{"compound": "In2Au8Ge(001) surface", "space_group": "Immm", "system": "17.7 Å film", "method": "PBEsol", "calculated electronic band gap [eV]": 0.0}
{"compound": "Mo13Nb2Ta", "space_group": "P4/mmm", "method": "r2SCAN", "calculated electronic band gap [eV]": 0.0}
{"compound": "PtV2Si2(100) surface", "space_group": "P4/mbm", "system": "6.2 Å film", "method": "PBEsol+DMFT", "calculated electronic band gap [eV]": 0.0}
{"compound": "AgBaSi", "system": "slab model of the (11-20) surface, about 11 Å thick (on the ordered crystal's own axes)", "method": "HSE06", "calculated electronic band gap [eV]": 0.0}
{"compound": "Zn2Fr2Te3(010) surface", "space_group": "C2/m", "system": "8.9 Å film", "method": "HSE12s", "remark": "doubtful: the cells may differ in a second way, such as a distortion that only some of them made, so their differences needn't come from the stated change", "calculated electronic band gap [eV]": 2.4}
{"compound": "RhMo4V5(110) surface", "space_group": "P4/mmm", "system": "8.6 Å film", "method": "HSE06", "calculated electronic band gap [eV]": 0.0}
{"compound": "La3FeAl3Si2", "space_group": "P-62m", "system": "(10-10) surface, 18.3 Å film", "method": "HISS", "calculated electronic band gap [eV]": 0.0}
{"compound": "Bi2AuPtBa", "system": "slab model of the (100) surface, about 10 Å thick (on the ordered crystal's own axes), with Sb for the outermost Bi", "method": "HSE06", "calculated electronic band gap [eV]": 0.0}
{"compound": "Pb6Se5Te(10-10) surface", "space_group": "P-3m1", "system": "11.3 Å film", "method": "MS0", "calculated electronic band gap [eV]": 0.9}
{"compound": "Y3Mg2Ca(110) surface", "space_group": "P4/mmm", "system": "10.6 Å film", "method": "HSE06", "calculated electronic band gap [eV]": 0.0}
{"compound": "FeCo5Al4", "space_group": "P4/mmm", "method": "PBEsol", "calculated electronic band gap [eV]": 0.0}
{"compound": "delafossite CuYO2(10-10) surface", "space_group": "R-3m", "system": "6.1 Å film", "method": "PBEsol", "calculated electronic band gap [eV]": 0.0, "lab value": "bulk CuYO2 (phase not stated): optical gap = 3.5 eV"}
{"compound": "K4HClBr2", "space_group": "P2/m", "method": "PBEsol", "calculated electronic band gap [eV]": 3.8}
{"compound": "NbYSi(100) surface", "space_group": "P4/nmm", "system": "7.9 Å film", "method": "HSE06", "calculated electronic band gap [eV]": 0.0}
{"compound": "In5Ag(110) surface", "space_group": "P4/mmm", "system": "6.9 Å film", "method": "r2SCAN+rVV10", "calculated electronic band gap [eV]": 0.0}
{"compound": "ZnAuNi2", "system": "slab model of the (100) surface, about 8 Å thick (on the ordered crystal's own axes), with Ag for the outermost Au", "method": "HSE06", "calculated electronic band gap [eV]": 0.0}
{"compound": "RbSb(010) surface", "space_group": "P2_1/c", "system": "10.7 Å film", "method": "PBEsol", "calculated electronic band gap [eV]": 0.1, "lab value": "bulk RbSb (phase not stated): band gap = 0.88 eV"}
{"compound": "Heusler YAu2In", "space_group": "Fm-3m", "system": "(110) surface, 7.3 Å film", "method": "HSE06", "calculated electronic band gap [eV]": 0.0}
{"compound": "Cd3Hg2S4Te", "space_group": "Imm2", "system": "(100) surface, 8.5 Å film", "method": "HSE06", "calculated electronic band gap [eV]": 1.6}
{"compound": "ordered Rb0.8K0.2F", "space_group": "I4/m", "method": "LDA", "calculated electronic band gap [eV]": 5.3}
{"compound": "GaAgTe2(11-20) surface", "space_group": "R3m", "system": "8.9 Å film", "method": "rMS-RPBEl", "calculated electronic band gap [eV]": 0.8, "lab value": "bulk GaAgTe2 (chalcopyrite, I-42d): band gap = 1.31 eV (300 K, direct)"}
{"compound": "Y3Ca3P3Te2S", "space_group": "Cm", "method": "PBEsol", "calculated electronic band gap [eV]": 0.4}
{"compound": "Mn3Ta2Si(10-10) surface", "space_group": "P6_3/mmc", "system": "12.5 Å film", "method": "r2SCAN", "calculated electronic band gap [eV]": 0.0}
{"compound": "Sn3Sb6Te7Se5", "space_group": "P1", "method": "r2SCAN0", "calculated electronic band gap [eV]": 1.2}